According to TASK, Si in place of In close to the boundary between an amorphous Al$_{2}$O$_{3}$ film and the underlying bixbyite-structure In$_{2}$O$_{3}$(001) (3.7 Å away from interface 1, within the bixbyite In$_{2}$O$_{3}$) (remark: one site in one model; shallow levels aren't counted) has a stable defect charge q over the entire band gap of bixbyite-type In$_{2}$O$_{3}$ of 1 e.